DFT results

Q: What does r²SCAN give for substoichiometric antipolar Pbca HfO2 missing 1.56% of its oxygen atoms, with the vacancies uncompensated (Hf32O63 supercell in its lowest-energy orientation, clamped to the 0% biaxially strained (111) plane of the polar phase) (remark: not checked against measurements)?
A: The calculated energy band gap (counting any defect levels) is 2.07 eV.

Task: estimate the DFT-LDA result for Fe:HfO2 in the antipolar Pbca phase, 18.8 cation% Fe, with compensating V_O on 4.69% of O sites (stress-free, Hf26Fe6O61 SQS supercell, one configuration) (remark: not checked against measurements).
Answer: calculated energy band gap (counting any defect levels) 0.13 eV

Q: What does HSE06 on r2SCAN+rVV10 geometries give for polar orthorhombic (Pca21) HfO2 with Ba on 3.12% of the cation sites and compensating vacancies on 1.56% of the O sites ((111) film at 0% biaxial strain, one quasi-random Hf31BaO63 cell, uniform polarization reversal with the polar and spacer layers swapping roles) (remark: another path to the same state is lower)?
A: The calculated energy band gap (at the transition state) is 5.68 eV.

Q: What does HSE06 on r2SCAN+rVV10 geometries give for layer-ordered wurtzite AlN with La on 16.7% of cation sites, filling one basal plane after the next adjacent one (mechanically free, Al40La8N48 cell, lowest of the unconstrained pathways found for reversing the polarization of 48 formula units) (remark: the saddle is unconfirmed)?
A: The calculated energy band gap (at the transition state) is 2.62 eV.

Q: What does HSE06 on r2SCAN+rVV10 geometries give for Pca2_1 HfO2:(Y,Ti) with 6.25% Y and 3.12% Ti on the cation sublattice and 1.56% charge-compensating V_O on the O sublattice (zero pressure, single Hf29Y2TiO63 SQS realization, uniform (no nucleation or domain walls) switching via Pbcm with through-plane O displacement past the cations)?
A: The calculated energy band gap (at the transition state) is 4.52 eV.

Task: estimate the HSE06 on r2SCAN+rVV10 geometries result for anatase TiO2 with 1 Al for Ti and 1 V for Ti in 16 formula units (lowest arrangement found, stress-free, space group P1) (remark: not checked against measurements).
Answer: calculated energy band gap 3.23 eV

Task: estimate the HSE06 on r2SCAN+rVV10 geometries result for calcium and zirconium co-doped zinc blende AlN, 12.5 at.% Ca and 12.5 at.% Zr on the cation sublattice (stress-free, Al36Ca6Zr6N48 SQS supercell, one configuration) (remark: this method missed its lab check).
Answer: calculated energy band gap (counting any defect levels) 2.81 eV

Q: What does HSE06 on r2SCAN+rVV10 geometries give for TiO2 in its rutile form (P42/mnm structure, (100) layer retaining 25% of its full misfit strain on IrO2) (remark: not checked against measurements; its symmetry isn't settled)?
A: The calculated energy band gap is 3.38 eV.

Task: estimate the HSE06 on r2SCAN+rVV10 geometries result for ZrO2 in the tetragonal P42/nmc structure with Y replacing 6.25% of the cations, charge-balanced by vacancies on 1.56% of the O sites (+1% biaxial strain relative to the polar phase's (001) plane, lowest-energy orientation for this phase, one Zr30Y2O63 SQS cell) (remark: not checked against measurements).
Answer: calculated energy band gap (counting any defect levels) 5.52 eV

Task: estimate the GGA-PBEsol result for Sn-doped, O-deficient polar orthorhombic Pca2_1 ZrO2 with Sn on 3.12% of cation sites and uncompensated vacancies on 3.12% of O sites (stress-free, Zr31SnO62 SQS supercell, one configuration) (remark: not checked against measurements).
Answer: calculated energy band gap (counting any defect levels) 1.54 eV

Task: estimate the DD-PBE0 on r2SCAN+rVV10 geometries result for TiO2 in its rutile form ((100) film at +3% biaxial strain, space group Pnn2) (remark: not checked against measurements).
Answer: calculated energy band gap 3.14 eV

Q: What does HSE06 on r2SCAN+rVV10 geometries give for cubic KTaO3?
A: The calculated energy band gap is 3.58 eV.
Experiment gives KTaO3 (Pm-3m) a band gap of 3.5 eV (perovskite, approximate).

Task: estimate the r2SCAN+rVV10 result for polar orthorhombic (Pca21) Hf0.5Zr0.5O2 with Al on 6.25% of the cation sites, Y on 6.25% of the cation sites and compensating vacancies on 3.12% of the O sites (stress-free, one quasi-random Hf14Zr14Al2Y2O62 cell) (remark: not checked against measurements).
Answer: calculated energy band gap (counting any defect levels) 4.01 eV

Task: estimate the r²SCAN result for scandium-doped HfO2, monoclinic P21/c polymorph, 6.25% cation-site substitution, 1.56% of O sites vacant as compensation (+1% biaxial strain relative to the polar phase's (001) plane, lowest-energy orientation for this phase, one Hf30Sc2O63 SQS cell) (remark: not checked against measurements).
Answer: calculated energy band gap (counting any defect levels) 4.16 eV

Q: What does HSE06 on r2SCAN+rVV10 geometries give for wurtzite-type Al0.75Sc0.25N with gallium substituted on 16.7% of the cation sites ((0001) epitaxial film, +3% biaxial strain, alloy modeled by one Al28Sc12Ga8N48 SQS, polarization reversal of 48 formula units along the lowest path found without constraints)?
A: The calculated energy band gap (at the transition state) is 3.80 eV.

Task: estimate the HSE06 on r2SCAN+rVV10 geometries result for wurtzite AlN with Ca on 16.7% of the cation sites and Hf on 16.7% of the cation sites ((0001) film at +3% biaxial strain, one quasi-random Al32Ca8Hf8N48 cell) (remark: this method missed its lab check).
Answer: calculated energy band gap (counting any defect levels) 2.83 eV

Task: estimate the HSE06 on r2SCAN+rVV10 geometries result for Pca2_1 Hf0.5Zr0.5O2:(Gd,Ce) with 12.5% Gd and 6.25% Ce on the cation sublattice and 3.12% charge-compensating V_O on the O sublattice (zero pressure, single Hf13Zr13Gd4Ce2O62 SQS realization, uniform (no nucleation or domain walls) switching via Pbcm with through-plane O displacement past the cations) (remark: the polar phase is strongly distorted; a more distorted form of the stress-free polar phase is lower; 4f levels left out).
Answer: calculated energy band gap (at the transition state) 3.65 eV

Task: estimate the r2SCAN+rVV10 result for wurtzite GaN with Lu on 25% of the cation sites (stress-free, one quasi-random Ga36Lu12N48 cell) (remark: the same calculation in HSE06 missed its lab check).
Answer: calculated energy band gap (counting any defect levels) 2.42 eV

Task: estimate the HSE result for polar orthorhombic (Pca21) ZrO2 with Mg on 3.12% of the cation sites and Ta on 6.25% of the cation sites (stress-free, Zr29Ta2MgO64 SQS supercell, one configuration) (remark: not checked against measurements).
Answer: calculated energy band gap (counting any defect levels) 5.27 eV

Q: What does HSE06 on r2SCAN+rVV10 geometries give for monoclinic (P21/c) ZrO2 with Y on 12.5% of the cation sites and Mo on 6.25% of the cation sites (stress-free, one quasi-random Zr26Y4Mo2O64 cell) (remark: not checked against measurements)?
A: The calculated energy band gap (counting any defect levels) is 3.08 eV.

Q: What does HSE06 on r2SCAN+rVV10 geometries give for polar orthorhombic (Pca21) ZrO2 with La on 12.5% of the cation sites and Ta on 12.5% of the cation sites (stress-free, one quasi-random Zr24La4Ta4O64 cell, lowest unconstrained path found for polarization reversal in 32 formula units) (remark: the polar phase is strongly distorted)?
A: The calculated energy band gap (at the transition state) is 5.31 eV.

Q: What does r2SCAN+rVV10 give for Pca2_1 HfO2:(La,Al) with 3.12% La and 3.12% Al on the cation sublattice and 1.56% charge-compensating V_O on the O sublattice (stress-free, Hf30LaAlO63 SQS supercell, one configuration) (remark: not checked against measurements)?
A: The calculated energy band gap (counting any defect levels) is 4.11 eV.

Task: estimate the GGA-PBEsol result for monoclinic (P21/c) HfO2 with Al on 6.25% of the cation sites and compensating vacancies on 1.56% of the O sites, with the dopants filling adjacent cation planes in turn, normal to the polar phase's b axis (stress-free, Hf30Al2O63 cell) (remark: not checked against measurements).
Answer: calculated energy band gap (counting any defect levels) 3.86 eV

Task: estimate the GGA-PBEsol result for Sn-substituted Hf0.5Zr0.5O2 in the antipolar orthorhombic Pbca structure (6.25% of cation sites) with uncompensated vacancies on 1.56% of the O sublattice (stress-free, Hf15Zr15Sn2O63 SQS supercell, one configuration) (remark: not checked against measurements).
Answer: calculated energy band gap (counting any defect levels) 2.40 eV